First-principles data

Crystal	Space group	System	Method	Density of states within about 0.4 eV of the Fermi level [states/eV per atom]
SnZr3STe7	P3m1	(0001) biaxial strain, ε = -1.2%	MS-PBEl	0.313